DFT results

STi3 (#63) / MACE-MPA-0 (machine-learned potential) / G_VRH 57.64 GPa / modulus of elasticity (Hill average) 152.0 GPa / Hill-averaged Poisson ratio 0.319 / speed of sound (longitudinal, polycrystalline) 6.731 km s⁻¹ / polycrystalline transverse sound velocity 3.473 km s⁻¹ / Debye temperature (elastic) 466.7 K
Br2ILu (#63) / PBEsol / hole effective mass mh* harmonically averaged over directions 1.005 m_e / G_VRH 7.37 GPa / modulus of elasticity (Hill average) 18.82 GPa / Hill-averaged Poisson ratio 0.277 / speed of sound (longitudinal, polycrystalline) 1.952 km s⁻¹
O9Se4 (#148), -1% (0001) biaxial strain / HSE06+D3(BJ) / calculated direct band gap 3.460 eV
CdSe2Zn (#26) / MACE-MPA-0 (machine-learned potential) / lowest zone-centre optic mode frequency (negative when imaginary) 35.59 cm⁻¹
Cs3Ag3As2 (R-3m) / PET-OMAD-S (machine-learned potential) / incompressibility 20 GPa
C2GeMo4Sb (#187) / HSE06 (remark: doubtful: it includes the strain energy of another functional's geometry) / ΔHf 0.00 eV atom⁻¹
AuCu3Pd2 (#123) / r2SCAN / lattice parameter a 3.050 Å / unit-cell parameter c 8.787 Å / mass density 12.20 g/cm^3 / mean nearest-neighbour distance 2.595 Å
AlGaN3Sc (#156), -0.75% (0001) biaxial strain / r2SCAN / lattice parameter a 3.004 Å / unit-cell parameter c 7.365 Å / mass density 5.300 g/cm^3 / mean nearest-neighbour distance 2.100 Å / shortest Al–neighbor distance in the first coordination shell 2.071 Å / distance from Al to its farthest first-shell neighbor 2.071 Å
PbS4Sr3 (#221) / MVS / hole effective mass mh* harmonically averaged over directions 0.150 m_e
Ge5STe4 (C2/m) / r2SCAN / mass density 5.974 g/cm^3 / mean nearest-neighbour distance 2.862 Å / lattice parameter a 13.73 Å / lattice parameter b 4.154 Å / unit-cell parameter c 10.13 Å / lattice parameter β (conventional cell) 119.4 deg
GaSb4As5 (Cm) / LDA / hole effective mass mh* harmonically averaged over directions 0.335 m_e
AlGaIn2Sb4 (#82) / HSE06 (remark: doubtful: it includes the strain energy of another functional's geometry) / ΔHf -0.24 eV atom⁻¹
rhombohedral perovskite potassium niobium oxide / r2SCAN / static dielectric constant ε0 33.8 [measured: KNbO3 (perovskite, Amm2): static permittivity = 700 (298 K)]
BaHfO5Si (#15) / PBEsol (remark: doubtful: two programs disagree under PBEsol) / hole effective mass mh* harmonically averaged over directions 1.449 m_e
Pb2Zn2S3Te (P3m1) / PBEsol (remark: without LO-TO splitting) / highest phonon wavenumber at q = 0 (without LO–TO splitting) 299 cm⁻¹
CdN2Na4 (#166) / PET-OMAD-S (machine-learned potential) / second-order elastic constant C44 23.14 GPa / Hill-averaged Poisson ratio 0.264 / speed of sound (longitudinal, polycrystalline) 4.550 km s⁻¹ / polycrystalline transverse sound velocity 2.577 km s⁻¹ / Debye temperature (elastic) 329.7 K